Q: What does PBEsol+D3(BJ) give for a freestanding sheet of GaSe (C2/m, no. 12) (1 layer)?
A: The ionization energy is 5.5 eV.
As measured, GaSe (phase not stated) has an ionisation energy of 5.4 eV.

Q: What does HSE give for TiMnRuAl (F-43m, no. 216)?
A: The magnetization M is 1.0 μB/atom.

Q: What does r²SCAN+SOC give for Pt₉ZnIn₂ (P4/mmm, no. 123)?
A: The DOS within ~0.4 eV of EF is 0.705 states/eV per atom.

Task: estimate the rev-vdW-DF2 result for BaCrO₄ (Pnma, no. 62).
Answer: calculated bandgap energy 3.0 eV
Measurements on BaCrO4 (Pnma) find a band gap of 2.63 eV.

Q: What does r²SCAN+SOC give for a (10-10) slab of Y₃AuZn₂ (P-3m1, no. 164) (13.0 Å film)?
A: The surface energy γ is 1.3 J/m2.

Task: estimate the GGA-PBEsol result for a (001) slab of Ti₆CN₂ (P4₂/mnm, no. 136) (9.1 Å film).
Answer: surface energy γ 3.0 J/m2

Q: What does HSE06+D3(BJ) give for the point defect As_S (site 3 of 3) in Hf₂PtS₆ (P-3m1, no. 164) (1 in 24) (remark: doubtful)?
A: The calculated widest band gap in the vicinity of the Fermi level is 0.802 eV.

Q: What does GGA-PBEsol give for YRhBi₂ (C2/m, no. 12)?
A: The DOS within ~0.4 eV of EF is 0.687 states/eV per atom.